{"formula": "hexagonal CaZnOSe", "sg": "P6_3mc", "xc": "r²SCAN", "net magnetic moment [μB per atom]": 0.00}
{"formula": "Cu4Mn3O8", "sg": "C2/m", "xc": "GGA-PBE", "net magnetic moment [μB per atom]": 0.00}
{"formula": "orthorhombic cesium gold arsenide CsAuAs", "sg": "Cmce", "xc": "r²SCAN", "net magnetic moment [μB per atom]": 0.00}
{"formula": "MnCo3NiAl3", "sg": "R-3m", "xc": "GGA-PBE", "net magnetic moment [μB per atom]": 0.62}
{"formula": "YbNiBeSi2", "sg": "I-4m2", "xc": "r²SCAN", "net magnetic moment [μB per atom]": 0.00}
{"formula": "tetragonal Sc2Ir5Si2B", "sg": "P4/mbm", "xc": "r²SCAN", "net magnetic moment [μB per atom]": 0.00}
{"formula": "LiEuCdGe", "sg": "F-43m", "xc": "r²SCAN", "net magnetic moment [μB per atom]": 0.00}
{"formula": "orthorhombic Tb3Os intermetallic", "sg": "Pnma", "xc": "r²SCAN", "remark": "4f moments left out", "net magnetic moment [μB per atom]": 0.00}
{"formula": "orthorhombic lutetium uranium selenide LuUSe4", "sg": "Imm2", "xc": "r²SCAN", "net magnetic moment [μB per atom]": 0.00}
{"formula": "monoclinic Mg4Mn5(AsO4)6", "sg": "P2_1/c", "xc": "r2SCAN+U", "net magnetic moment [μB per atom]": 0.00}
{"formula": "Cu2AlPSe4", "sg": "I-4", "xc": "r2SCAN+rVV10", "net magnetic moment [μB per atom]": 0.00}
{"formula": "NaCu2P", "sg": "C2/m", "xc": "GGA-PBEsol", "net magnetic moment [μB per atom]": 0.00}
{"formula": "tetragonal SmPt6In intermetallic", "sg": "P4/mmm", "xc": "r²SCAN", "remark": "4f moments left out", "net magnetic moment [μB per atom]": 0.00}
{"formula": "rhombohedral Ba5Sb2O9Cl2", "sg": "R-3m", "xc": "r²SCAN", "net magnetic moment [μB per atom]": 0.00}
{"formula": "rhombohedral lanthanum copper sulfide La3Cu2S2", "sg": "R-3m", "xc": "r²SCAN", "net magnetic moment [μB per atom]": 0.00}
{"formula": "tetragonal strontium molybdenum chloride SrMoCl4", "sg": "P4/mmm", "xc": "rev-vdW-DF2", "net magnetic moment [μB per atom]": 0.00}
{"formula": "monoclinic vanadium tungsten chloride VWCl5", "sg": "C2/m", "xc": "r2SCAN+U+rVV10", "net magnetic moment [μB per atom]": 0.00}
{"formula": "hexagonal cesium nickel fluoride CsNiF4", "sg": "P-62m", "xc": "r2SCAN+U", "net magnetic moment [μB per atom]": 0.00}
{"formula": "rhombohedral tribarium diantimonide", "sg": "R-3c", "xc": "r2SCAN+rVV10", "net magnetic moment [μB per atom]": 0.00}
{"formula": "kagome-staircase nickel orthovanadate", "xc": "r2SCAN+U", "remark": "the magnetic order is undecided", "net magnetic moment [μB per atom]": 0.15}
{"formula": "orthorhombic Cu2AlBS4", "sg": "Pmn2_1", "xc": "r²SCAN", "net magnetic moment [μB per atom]": 0.00}
{"formula": "Lu2GeO5", "sg": "C2/c", "xc": "r²SCAN", "net magnetic moment [μB per atom]": 0.00}
{"formula": "hexagonal TlGeCl3", "sg": "P6_3", "xc": "r²SCAN", "net magnetic moment [μB per atom]": 0.00}
{"formula": "monoclinic Tb5OsIr intermetallic", "sg": "Cc", "xc": "r²SCAN", "remark": "4f moments left out", "net magnetic moment [μB per atom]": 0.00}
{"formula": "hexagonal ThNiIn intermetallic", "sg": "P-62m", "xc": "r²SCAN", "net magnetic moment [μB per atom]": 0.00}
{"formula": "hexagonal yttrium copper arsenide Y2CuAs2", "sg": "P6_3/mmc", "xc": "r²SCAN", "net magnetic moment [μB per atom]": 0.00}
{"formula": "orthorhombic Mg2SiS4", "sg": "Pna2_1", "xc": "r²SCAN", "net magnetic moment [μB per atom]": 0.00}
{"formula": "orthorhombic PrCoAl4 intermetallic", "sg": "Pmma", "xc": "GGA-PBE", "remark": "4f moments left out", "net magnetic moment [μB per atom]": 0.00}
{"formula": "FeVSiO5", "sg": "C2/c", "xc": "PBE+U", "net magnetic moment [μB per atom]": 0.38}
{"formula": "rhombohedral niobium molybdenum oxide Nb2Mo2O11", "sg": "R-3m", "xc": "r²SCAN", "net magnetic moment [μB per atom]": 0.00}
{"formula": "orthorhombic thulium(III) telluride", "sg": "Fddd", "xc": "r2SCAN+rVV10", "remark": "4f moments left out", "net magnetic moment [μB per atom]": 0.00}
{"formula": "rhombohedral rubidium yttrium oxide RbYO2", "sg": "R-3m", "xc": "HSE", "net magnetic moment [μB per atom]": 0.00}